Computed values

When C on Si's site next to Cl on C's site in 4H-SiC in P63mc (4H polytype, charge 0, spin 1/2, on the hexagonal site of C and the quasi-cubic site of Si, about Cs symmetry) is calculated with PBEsol on HSE06 geometries, the net spin on all the C atoms is 0.31 electrons, the net spin on all the Cl atoms is 0.02 electrons and the net spin on all the Si atoms is 0.67 electrons.